Simulation summary

With TASK, we obtain for interstitial H near the interface of SiO2 on Si(110) (5.2 Å into the amorphous SiO2 from interface 2, bonded to 1 O at charge +1, bonded to 1 Si at charge -1) (remark: one site in one model; one charge is only metastable; a lower state of another sort isn't counted; its depth differs with its charge; the same calculation in HSE06 missed its lab check) a transition level above valence band of Si (+1/0) of 1.52 eV.
With r2SCAN, we obtain for an O vacancy near the interface of HfSiO4 on Si(001) (0.4 Å into the amorphous HfSiO4 from interface 1, the upper (001) face of Si against HfSiO4, at a site bonded to 1 Hf + 1 Si) (remark: one site in one model; one charge is only metastable; a lower structure may be missing; the same calculation in HSE06 missed its lab check) a transition level above valence band of Si (+2/0) of -0.31 eV.
With TASK, we obtain for vacant N site near the junction of Si₃N₄ with the (001) surface of Si (1.6 Å from interface 2 in a-Si₃N₄, coordinated by 3 Si) (remark: one site in one model; one charge is only metastable; the glass itself may hold the carrier; the same calculation in HSE06 missed its lab check) a transition level above valence band of Si (+1/0) of 1.82 eV, a transition level above valence band of Si (+1/-1) of 1.86 eV and a transition level above valence band of Si (0/-1) of 1.90 eV.
Calculations on an O vacancy near the interface of Hf₀.₅Zr₀.₅O₂ on SiO₂ on Si(001) (2.6 Å into the amorphous SiO2 from interface 3, the second interface of SiO2 with Hf0.5Zr0.5O2, at a site bonded to 1 Hf + 1 Si) with r2SCAN (remark: one site in one model; the same calculation in HSE06 missed its lab check) yield a transition level above valence band of Si (+1/0) of 0.16 eV.
With HISS, we obtain for a silicon vacancy close to the Si(001)/HfO₂ interface (in Si, d = 1.7 Å from interface 1 (top Si(001) face/HfO₂), site CN = 4 (Si)) (remark: one site in one model; includes a wider rearrangement of the stack; not converged with the cell's size; the same calculation in HSE06 missed its lab check) a transition level above valence band of Si (+2/+1) of 0.17 eV and a transition level above valence band of Si (+1/-1) of 1.28 eV.
Calculations on a silicon vacancy close to the Si(001)/Si₄O₅N₂ interface (depth 8.9 Å in Si (interface 2), site coordinated by 4 Si) with HISS (remark: one site in one model; a nearby site is lower; a lower state of another sort isn't counted; the same calculation in HSE06 missed its lab check) yield a transition level above valence band of Si (+2/+1) of 0.05 eV.